Simulation summary

α-cristobalite SiO₂(101) surface with 2.4 OSi(CH3)3 and 2.4 OH groups per nm², reacted SF4 (split into CH3F3S (with CH3 from the slab, with no bond to the surface) and F (on Si)), θ = 0.61 nm⁻² / r2SCAN on r2SCAN+rVV10 geometries (remark: one of several forms of this termination; other products may be lower) / vacuum level (VL) shift due to the adsorbate, referenced to the adsorbate-free surface 0.50 eV
hydroxylated rutile SnO2(110), with 4.7 terminal OH and 4.7 bridging OH per nm², adsorbed product of the step O-H* + GaMe3 → O-GaMe2* + CH4, coverage 0.78 per nm² / r2SCAN on r2SCAN+rVV10 geometries (remark: the product may have lower forms) / vacuum level (VL) shift due to the adsorbate, referenced to the adsorbate-free surface -0.08 eV
hydroxyl-terminated MgO(111) with 13.1 bridging OH groups per square nanometer, adsorbed product of the step O-H* + TiCl4 → O-TiCl3* + HCl, θ = 1.09 nm⁻² / r2SCAN on r2SCAN+rVV10 geometries (remark: the product may have lower forms) / vacuum level (VL) shift due to the adsorbate, referenced to the adsorbate-free surface 3.37 eV
hydroxylated α-Al2O3(1-102), with 4.1 terminal OH and 4.1 bridging OH per nm², reacted acetylacetone (enol) (split into C5H7O2 (on Al) and H (on O)), coverage 0.82 per nm² / r2SCAN on r2SCAN+rVV10 geometries (remark: other products may be lower) / vacuum level (VL) shift due to the adsorbate, referenced to the adsorbate-free surface -0.52 eV
hydroxylated monoclinic ZrO2(-111), with 4.5 bridging OH per nm², intact adsorbed CO2, coverage 0.75 per nm² / r2SCAN on r2SCAN+rVV10 geometries (remark: a bond of the surface opens) / vacuum level (VL) shift due to the adsorbate, referenced to the adsorbate-free surface 0.39 eV
bare (0001)-oriented slab of hexagonal La₂O₃, intact adsorbed HCOOH, θ = 0.83 nm⁻² / r2SCAN on r2SCAN+rVV10 geometries (remark: at best metastable, as a reacted form is lower; a bond of the surface opens) / vacuum level (VL) shift due to the adsorbate, referenced to the adsorbate-free surface -0.06 eV
bare InP(110), reacted ClF3 (split into Cl (on In and P), 2 × F (on In) and F (on P)), coverage 0.68 per nm² / r2SCAN on r2SCAN+rVV10 geometries (remark: other products may be lower) / vacuum level (VL) shift due to the adsorbate, referenced to the adsorbate-free surface 0.03 eV
amorphous InGaZnO4 with 6.9 OH per nm², adsorbed product of the step O-H* + O-Ti(OiPr)3* → (O)2Ti(OiPr)2* + iPrOH (earlier: Ti(OiPr)4 binds at O-H and loses OiPr as iPrOH), coverage 0.86 per nm² / r2SCAN on r2SCAN+rVV10 geometries (remark: one small patch, and a learned potential made the glass; the surface is metastable, as it has a lower form; the product may have lower forms) / vacuum level (VL) shift due to the adsorbate, referenced to the adsorbate-free surface -0.22 eV